Computed values

Task: estimate the r2SCAN+U and HSE06 result for LaNiTeO6 [C2].
Answer: single-crystal elastic constant C46 -25.3 GPa

Q: What does r2SCAN give for rhombohedral CaGeO12S3 [R3c]?
A: The single-crystal elastic constant C11 is 111 GPa, the single-crystal elastic constant C12 is 38.4 GPa, the single-crystal elastic constant C13 is 63.5 GPa, the single-crystal elastic constant C33 is 90.4 GPa, the single-crystal elastic constant C44 is 52.6 GPa and the single-crystal elastic constant C14 is -16.7 GPa.

Task: estimate the r2SCAN+rVV10 and r2SCAN result for monoclinic YAlSe3 (yttrium aluminum selenide) [Pm].
Answer: single-crystal elastic constant C46 3.6 GPa

Task: estimate the r2SCAN+rVV10 and r2SCAN result for monoclinic P2SbSe6Tl [P21].
Answer: single-crystal elastic constant C44 18.2 GPa, single-crystal elastic constant C55 13.6 GPa, single-crystal elastic constant C66 10.8 GPa, single-crystal elastic constant C15 2.8 GPa, single-crystal elastic constant C25 -0.3 GPa and single-crystal elastic constant C35 1.1 GPa

Task: estimate the r2SCAN result for orthorhombic Ag2S4SiZn [Pmn21].
Answer: single-crystal elastic constant C44 15.4 GPa, single-crystal elastic constant C55 18.5 GPa and single-crystal elastic constant C66 15.9 GPa

Q: What does r2SCAN+U and HSE06 give for orthorhombic Zn3MnO4 (zinc manganese oxide) [Pmn21]?
A: The single-crystal elastic constant C11 is 193 GPa, the single-crystal elastic constant C12 is 123 GPa, the single-crystal elastic constant C13 is 112 GPa, the single-crystal elastic constant C22 is 193 GPa, the single-crystal elastic constant C23 is 112 GPa and the single-crystal elastic constant C33 is 201 GPa.

Q: What does r2SCAN give for orthorhombic K5ThF9 (potassium thorium fluoride) [Cmc21]?
A: The single-crystal elastic constant C44 is 14.0 GPa, the single-crystal elastic constant C55 is 14.8 GPa and the single-crystal elastic constant C66 is 19.7 GPa.

Q: What does r2SCAN give for tetragonal AgMg2AlS4 (silver magnesium aluminum sulfide) [I-42m]?
A: The single-crystal elastic constant C11 is 83.3 GPa, the single-crystal elastic constant C12 is 56.1 GPa, the single-crystal elastic constant C13 is 56.1 GPa, the single-crystal elastic constant C33 is 76.2 GPa, the single-crystal elastic constant C44 is 30.1 GPa and the single-crystal elastic constant C66 is 31.5 GPa.

Q: What does r2SCAN+rVV10 and r2SCAN give for Ba5OS4 [I4]?
A: The single-crystal elastic constant C11 is 94.3 GPa, the single-crystal elastic constant C12 is 27.8 GPa, the single-crystal elastic constant C13 is 18.5 GPa, the single-crystal elastic constant C33 is 92.0 GPa, the single-crystal elastic constant C44 is 18.6 GPa and the single-crystal elastic constant C66 is 28.4 GPa.

Q: What does r2SCAN give for Sr2Ti6O11N2 [Cm]?
A: The single-crystal elastic constant C46 is 13.2 GPa.

Task: estimate the r2SCAN+rVV10 and r2SCAN result for BaAgAuSnSe4 [C2].
Answer: single-crystal elastic constant C46 -3.2 GPa

Q: What does r2SCAN+U and HSE06 give for K2MnV2O7 [P-421m]?
A: The single-crystal elastic constant C11 is 73.5 GPa, the single-crystal elastic constant C12 is 39.6 GPa, the single-crystal elastic constant C13 is 26.1 GPa, the single-crystal elastic constant C33 is 42.5 GPa, the single-crystal elastic constant C44 is 15.1 GPa and the single-crystal elastic constant C66 is 22.2 GPa.

Task: estimate the r2SCAN+rVV10 and r2SCAN result for monoclinic AgP3Se6 [C2].
Answer: single-crystal elastic constant C44 8.2 GPa, single-crystal elastic constant C55 5.3 GPa, single-crystal elastic constant C66 15.1 GPa, single-crystal elastic constant C15 1.4 GPa, single-crystal elastic constant C25 -2.6 GPa and single-crystal elastic constant C35 -0.2 GPa

Q: What does r2SCAN give for chalcopyrite CdGeP2?
A: The single-crystal elastic constant C11 is 113 GPa, the single-crystal elastic constant C12 is 54.3 GPa, the single-crystal elastic constant C13 is 58.6 GPa, the single-crystal elastic constant C33 is 100 GPa, the single-crystal elastic constant C44 is 52.6 GPa and the single-crystal elastic constant C66 is 50.2 GPa.

Task: estimate the r2SCAN+U and PBEsol+U result for cubic GeS8V4 [F-43m].
Answer: single-crystal elastic constant C46 -0.2 GPa

Task: estimate the r2SCAN result for Y4C3 [I-43d].
Answer: single-crystal elastic constant C11 114 GPa, single-crystal elastic constant C12 65.6 GPa and single-crystal elastic constant C44 30.9 GPa